Calculated properties

| Compound | System | Theory | Remark | Barrier height from the separately adsorbed reactants [eV] |
|---|---|---|---|---|
| reaction Mo((CH3)3CN)2Cl2* + Zn* → Mo((CH3)3CN)2Cl* + ZnCl* on Mo(110) | - | r²SCAN+rVV10//rev-vdW-DF2 | the same calculation in rev-vdW-DF2 missed its lab check | 0.60 |
| reaction Ru(EtCp)(dmpd)* + O* → Ru(cyclo[C(CHCH3)CHCHCHCH])(dmpd)* + OH* on Ru(10-11) | dmpd: 2,4-dimethylpentadienyl | r²SCAN+rVV10//rev-vdW-DF2 | the same calculation in rev-vdW-DF2 missed its lab check | 1.66 |